## sodium barium arsenide NaBaAs (P-62m, hexagonal)
r2SCAN+rVV10 results
magnetic moment per atom: 0.0 μB/atom